Simulation summary

formula & system & functional & remark & result \\
\hline
acetylacetone (enol) adsorbed on Si(111), with one CH3 on each top Si atom & coverage 0.87 per nm², intact & rev-vdW-DF2//r2SCAN+rVV10 & not checked against measurements & adsorption energy (negative if bound) -0.38 eV \\
MgCp2 adsorbed on amorphous SiO2 with 4.1 Si-CH3 per nm² & coverage 0.69 per nm², intact & ωB97M-V//r2SCAN+rVV10 & not checked against measurements; one small patch, and a learned potential made the glass & adsorption energy (negative if bound) -0.60 eV \\
SiMe3(NMe2) adsorbed on chlorinated monoclinic HfO2(-111), with 2.3 terminal Cl and 6.9 bridging Cl per nm² & coverage 0.76 per nm², intact & r2SCAN+rVV10 & not checked against measurements & adsorption energy (negative if bound) -0.51 eV \\
HF adsorbed on Mo(110) with an F precoverage of 7.1 nm⁻² & 1.12 nm² cell & r2SCAN+rVV10//rev-vdW-DF2 & the same calculation in rev-vdW-DF2 missed its lab check on clean surfaces; the layer rearranges into a higher form than its reference, and a lower one may exist; an adsorbed state may be short-lived & adsorption energy E_ads (negative = bound) -0.55 eV; change in E_ads with respect to the pristine surface (positive = less strongly bound) -0.14 eV \\
adsorption structure of H2S on bare, non-hydroxylated β-Ga2O3(010) & coverage 0.73 per nm², intact & ωB97M-V//r2SCAN+rVV10 & not checked against measurements; the surface is metastable, as it has a lower form; at best metastable, as a reacted form is lower in r2SCAN+rVV10 & adsorption energy (negative if bound) -0.90 eV \\
Ta(NtBu)(NEt2)3 adsorbed on bare InP(110) & coverage 0.51 per nm², intact & r2SCAN+rVV10 & this method missed its lab check & adsorption energy (negative if bound) -1.57 eV \\
SiH4 adsorbed on Cu(100), with half a layer of Cl in fourfold hollows (c(2×2)) & coverage 0.99 per nm², intact & r2SCAN+rVV10 & not checked against measurements & adsorption energy (negative if bound) -0.17 eV \\
SiF3CH3/CoSi2(111) (Si-terminated) & - & r2SCAN+rVV10//rev-vdW-DF2 & the same calculation in rev-vdW-DF2 missed its lab check & adsorption energy E_ads (negative = bound) -0.30 eV; formation energy referenced to gas-phase CH4, SiH4, HF and H2 -4.42 eV \\
EtSH adsorbed on amorphous Si3N4 with 4.3 NH2 and 4.3 NH per nm² & coverage 0.86 per nm², intact & CCSD(T)-corrected RPA+rSE//r2SCAN+rVV10 & not checked against measurements; one small patch, and a learned potential made the glass; the surface is metastable, as it has a lower form & adsorption energy (negative if bound) -0.56 eV \\
H2S adsorbed on bare amorphous InGaZnO4 & coverage 0.86 per nm², intact & HSE06-D3//r2SCAN+rVV10 & not checked against measurements; one small patch, and a learned potential made the glass; at best metastable, as a reacted form is lower in r2SCAN+rVV10 & adsorption energy (negative if bound) -0.88 eV \\
adsorbed B2H6 on hydroxylated alpha-Al2O3(0001), 15.3 bridging OH/nm² & coverage 0.73 per nm², intact & r2SCAN+rVV10 & not checked against measurements & adsorption energy (negative if bound) -0.41 eV \\
MoCl3/β-Mo2N(001) (mixed Mo/N termination) & - & r2SCAN+rVV10//rev-vdW-DF2 & the same calculation in rev-vdW-DF2 missed its lab check; some starts fell apart, so it may be short-lived & adsorption energy E_ads (negative = bound) -5.34 eV; formation energy referenced to solid Mo and gas-phase HCl and H2 -4.65 eV \\
AlMe3 adsorbed on bare bixbyite Y2O3(111) & coverage 0.52 per nm², intact & HSE06-D3//r2SCAN+rVV10 & not checked against measurements; counts from the monomer, though the vapour can be largely dimers & adsorption energy (negative if bound) -3.09 eV \\
HI adsorbed on Ni/Si-terminated NiSi(111) & - & rev-vdW-DF2 & this method missed its lab check; some starts fell apart, so it may be short-lived & adsorption energy E_ads (negative = bound) -0.39 eV \\
Hf(NEtMe)4 adsorbed on bare Cu2O(111) & coverage 0.81 per nm², intact & RPBE-D3//r2SCAN+rVV10 & not checked against measurements & adsorption energy (negative if bound) -3.88 eV \\
HCl(ads) on diamond(111) with one C–H bond per topmost C atom & coverage 1.14 per nm², intact & RPBE-D3//r2SCAN+rVV10 & not checked against measurements & adsorption energy (negative if bound) -0.15 eV \\
SiH(NMe2)3 adsorbed on 4H-SiC(0001), with one OH on each top Si atom & coverage 1.02 per nm², intact & rev-vdW-DF2//r2SCAN+rVV10 & not checked against measurements; an idealized termination & adsorption energy (negative if bound) -0.52 eV \\
MgCp2 adsorbed on bare θ-TaN(0001), ending in Ta & coverage 1.12 per nm², intact & vdW-DF2 & the same calculation in r2SCAN+rVV10 missed its lab check; partly dissociated, with a bond stretched by over 18%; the surface is metastable, as it has a lower form; at best metastable, as a reacted form is lower in r2SCAN+rVV10 & adsorption energy (negative if bound) -1.48 eV \\
H2Se/H(1 ML, fcc)/Ru(0001) & coverage 0.99 per nm², intact & r2SCAN+rVV10 & not checked against measurements & adsorption energy (negative if bound) -0.24 eV \\
2,2,6,6-tetramethyl-3,5-heptanedione (enol) adsorbed on hydroxylated monoclinic ZrO2(-111), with 4.5 bridging OH per nm² & coverage 0.56 per nm², intact & ωB97M-V//r2SCAN+rVV10 & not checked against measurements; at best metastable, as a reacted form is lower in r2SCAN+rVV10 & adsorption energy (negative if bound) -1.52 eV \\
SiCl4 on clean anatase TiO2(101) & coverage 0.86 per nm², intact & RPBE-D3//r2SCAN+rVV10 & not checked against measurements; at best metastable, as a reacted form is lower in r2SCAN+rVV10 & adsorption energy (negative if bound) -0.52 eV \\
SiCl2/RuAl(110) adsorption system with a bare substrate & coverage 1.00 per nm², intact & rev-vdW-DF2 & the same calculation in r2SCAN+rVV10 missed its lab check; at best metastable, as a reacted form is lower in r2SCAN+rVV10 & adsorption energy (negative if bound) -3.25 eV \\
Ta(NtBu)(NEt2)3 adsorbed on bare Ge(100), with buckled dimers (p(2×2)) & coverage 0.39 per nm², intact & rev-vdW-DF2//r2SCAN+rVV10 & the same calculation in r2SCAN+rVV10 missed its lab check & adsorption energy (negative if bound) -1.44 eV \\
IrF5(ads) on Ir(211) & - & rev-vdW-DF2 & this method missed its lab check & adsorption energy E_ads (negative = bound) -4.46 eV; formation energy referenced to solid Ir and gas-phase HF and H2 1.87 eV \\